InBAsP in I212121
functional: revPBE
remark: doubtful: it includes the strain energy of another functional's geometry
energy of mixing from InBAs2 and InBP2 in the P-4m2 structure: 0.654 meV/atom